## MnSi2O5 in C2/c, spins alternating (001) planes
DFT (r2SCAN) results
remark: doubtful: it includes the strain energy of another functional's geometry
energy relative to the ferromagnetic start: -5.74 meV per Mn atom

## In4PAs2Sb in R3m, -1.5% biaxial strain in the (0001) plane
DFT (PBE) results
energy relative to the unstrained cell: 4.378 meV/atom
mean in-plane stress, positive in tension: -1.562 GPa

## AlB2N3 in Cm
DFT (LDA) results
calculated smallest direct gap: 2.895 eV

## Ge$_{2}$Ni$_{2}$Sr in I4/mmm
WC results
volume: 17 Å³/atom

## Cs5Sr2As3 in I4/mmm
MACE-MPA-0 (machine-learned potential) results
remark: without LO-TO splitting
top optical phonon: 122 cm-1

## wurtzite AlN in P6$_{3}$mc, +1% uniaxial strain along [0001], other dimensions held
PBEsol+D3(BJ) results
mean electron mass: 0.30 m_e

## WSO6 in P4mm
PET-OMAD-S (machine-learned potential) results
volume: 12 Å³/atom

## Co$_{2}$MnNi in P4mm
PET-OMat-S (machine-learned potential) results
remark: without LO-TO splitting
top optical phonon: 265 cm-1